## Li<sub>4</sub>CoFeS<sub>4</sub> (space group I222, no. 23)
DFT-r2SCAN results
net magnetization: 0.00 μB/atom

## Ca<sub>2</sub>Fe<sub>2</sub>O<sub>5</sub> (space group P-3m1, no. 164)
r2SCAN+U results
net magnetization: 0.00 μB/atom

## Li3HTeO5 (space group P-1)
DFT-r2SCAN results
net magnetization: 0.00 μB/atom

## CdTe (space group P4<sub>2</sub>/mnm, no. 136)
HSE06+D3 results
net magnetization: 0.00 μB/atom

## V2O5 (space group Cm)
r2SCAN+rVV10 results
net magnetization: 0.00 μB/atom

## ZnPtCrO<sub>3</sub> (space group P3m1, no. 156)
r2SCAN+U results
remark: the magnetic order is undecided
net magnetization: 0.05 μB/atom

## Ba2ZnPdO4 (space group C2/c)
DFT-r2SCAN results
net magnetization: 0.00 μB/atom

## AlV<sub>2</sub>O<sub>4</sub> (space group I4<sub>1</sub>md, no. 109)
r2SCAN+U results
net magnetization: 0.00 μB/atom

## SrBi<sub>2</sub>NiSe<sub>5</sub> (space group Cmcm, no. 63)
DFT-r2SCAN results
net magnetization: 0.00 μB/atom

## Mo<sub>3</sub>Ge<sub>2</sub> (space group Pnma, no. 62)
DFT-r2SCAN results
net magnetization: 0.00 μB/atom

## NbMn<sub>3</sub>Ir<sub>5</sub> (space group R3, no. 146)
DFT-r2SCAN results
net magnetization: 0.00 μB/atom

## MgSiO<sub>2</sub>(TeO<sub>3</sub>) (space group Pbcn, no. 60)
r2SCAN+rVV10 results
net magnetization: 0.00 μB/atom

## SrNbO<sub>2</sub> (space group I4/mmm, no. 139)
DFT-r2SCAN results
net magnetization: 0.00 μB/atom

## MnGa (space group I4<sub>1</sub>/amd, no. 141)
DFT-r2SCAN results
net magnetization: 1.55 μB/atom

## Ag<sub>2</sub>OF<sub>2</sub> (space group I-4m2, no. 119)
DFT-r2SCAN results
net magnetization: 0.00 μB/atom

## NiSi2O5 (space group P1)
r2SCAN+U results
net magnetization: 0.00 μB/atom

## AgAuRu<sub>2</sub>Se<sub>5</sub> (space group Pc, no. 7)
r2SCAN+rVV10 results
net magnetization: 0.00 μB/atom

## MnWO4(SeO3) (space group P-1, triclinic)
r2SCAN+U+rVV10 results
net magnetization: 0.00 μB/atom

## InMoO3 (space group P21/c)
DFT-r2SCAN results
net magnetization: 0.00 μB/atom

## Bi<sub>2</sub>SiS<sub>5</sub> (space group P-1, no. 2)
HSE06+D3 results
net magnetization: 0.00 μB/atom

## MnOs<sub>3</sub> (space group P6<sub>3</sub>/mmc, no. 194)
DFT-r2SCAN results
net magnetization: 0.28 μB/atom

## Ni2HfO4 (space group P1)
r2SCAN+U results
net magnetization: 0.19 μB/atom

## Mn<sub>4</sub>Ni<sub>4</sub>SbAs<sub>3</sub> (space group P-43m, no. 215)
DFT-r2SCAN results
net magnetization: 1.34 μB/atom

## post-perovskite Fe2O3 (space group Cmcm)
r2SCAN+U results
net magnetization: 0.00 μB/atom
experiment: Fe2O3 (γ (spinel structure), Fd-3m): saturation moment per atom = 0.472 μB (1.3 to 4.2 K, ballistic magnetisation)